First-principles data

- ZrTiCl2F2 in P-3m1, 2 + 2 superlattice: DFT-LDA average DOS within approximately ±0.4 eV of the Fermi level 0.821 states/eV per atom, spin polarization P close to the Fermi level 27.38 %, maximum spin magnetic moment on a single atom 0.818 μB
- ordered PdSi0.5Ge0.5 in Pmc2_1, 1/1 superlattice: GGA-PBEsol average DOS within approximately ±0.4 eV of the Fermi level 0.278 states/eV per atom
- ordered Sn0.25Ge0.75 in Pmn2_1: GGA-PBE average DOS within approximately ±0.4 eV of the Fermi level 0.091 states/eV per atom
- TiTaRu2 in P4/mmm: DFT-LDA (remark: doubtful) average DOS within approximately ±0.4 eV of the Fermi level 0.742 states/eV per atom
- Pb2CGe in R3m: GGA-PBEsol average DOS within approximately ±0.4 eV of the Fermi level 0.269 states/eV per atom
- SnSiGe in Pmna, 2/2 superlattice: GGA-PBE average DOS within approximately ±0.4 eV of the Fermi level 0.125 states/eV per atom
- BaSrCuO2Te in P4mm, 1/1 superlattice: GGA-PBE average DOS within approximately ±0.4 eV of the Fermi level 0.293 states/eV per atom
- PdNiTe4 in P2/m: GGA-PBE average DOS within approximately ±0.4 eV of the Fermi level 0.506 states/eV per atom
- LiCdB2 in P-6m2, 1/1 superlattice: WC average DOS within approximately ±0.4 eV of the Fermi level 0.247 states/eV per atom
- HfScV2Al4Sb4 in C222, 2/2 superlattice: GGA-PBEsol average DOS within approximately ±0.4 eV of the Fermi level 0.537 states/eV per atom
- AlAg in P4/nmm: RPBE average DOS within approximately ±0.4 eV of the Fermi level 0.247 states/eV per atom
- Lu2Au2SnGe in P3m1, 2 + 2 superlattice: optB88-vdW average DOS within approximately ±0.4 eV of the Fermi level 0.181 states/eV per atom
- AgCu2Au in P3m1: LAK average DOS within approximately ±0.4 eV of the Fermi level 0.273 states/eV per atom
- TaMoN2 in P-6m2: GGA-PBEsol average DOS within approximately ±0.4 eV of the Fermi level 0.417 states/eV per atom
- Ba2CoAgAs2 in Pmm2: GGA-PBEsol average DOS within approximately ±0.4 eV of the Fermi level 0.685 states/eV per atom, spin polarization P close to the Fermi level -51.80 %, maximum spin magnetic moment on a single atom 1.069 μB
- Cd2BiCl in P-6m2: r2SCAN meta-GGA (remark: doubtful) average DOS within approximately ±0.4 eV of the Fermi level 0.214 states/eV per atom
- HfZrCoP in P-1, 2/2 superlattice: GGA-PBEsol average DOS within approximately ±0.4 eV of the Fermi level 0.792 states/eV per atom
- NiAgCu2Al2 in P4mm, 1 + 1 superlattice: GGA-PBE average DOS within approximately ±0.4 eV of the Fermi level 0.321 states/eV per atom
- NbW3 in R-3m: DFT-LDA average DOS within approximately ±0.4 eV of the Fermi level 0.415 states/eV per atom
- YNiO3 in P6_3/mmc: r2SCAN meta-GGA (remark: doubtful) average DOS within approximately ±0.4 eV of the Fermi level 0.417 states/eV per atom
- AgCu3Ni2Al2 in Pmm2: r²SCAN+rVV10 average DOS within approximately ±0.4 eV of the Fermi level 0.441 states/eV per atom
- HfZrW2C2 in P3m1, 1/1 superlattice: r2SCAN meta-GGA average DOS within approximately ±0.4 eV of the Fermi level 0.393 states/eV per atom
- Ti2Ta2CN in Cmm2, 2/2 superlattice: GGA-PBE average DOS within approximately ±0.4 eV of the Fermi level 0.481 states/eV per atom
- Al4N2PAs in Pm: GGA-PBEsol average DOS within approximately ±0.4 eV of the Fermi level 0.086 states/eV per atom